We ran ωB97M-V/SMD//B3LYP-D4 on the second intermediate in the aqueous cleavage of the Ga-O bond of GaF2(H2O)-OGa(OH)2(H2O) (a cluster model of Ga2O3) by HF with H3O⁺ (3 further explicit waters, etchant at 1 mol/L, its parts already together, a path on which the metal first binds the new group; at this point: with the bond whole and a new group other than water on the metal) and found that its Wiberg bond order (WBO) of the gallium–oxygen bond to the leaving group is 0.19, its charge of the central Ga in Knizia's intrinsic atomic orbital scheme is 1.41 e and its net atomic charge of the leaving O from IAO population analysis is -0.66 e. We ran ωB97M-V/SMD//B3LYP-D4 on the second intermediate in the aqueous cleavage of the Ga-O bond of Ga(OH)F(H2O)-OGa(OH)2(H2O) (a cluster model of Ga2O3) by H2O2 (keeping its O-O bond) (3 further explicit waters, etchant at 1 mol/L, a path on which the metal first binds the new group; at this point: with the bond whole and a new group other than water on the metal) and found that its Wiberg bond order (WBO) of the gallium–oxygen bond to the leaving group is 0.43, its charge of the central Ga in Knizia's intrinsic atomic orbital scheme is 1.33 e and its net atomic charge of the leaving O from IAO population analysis is -0.82 e.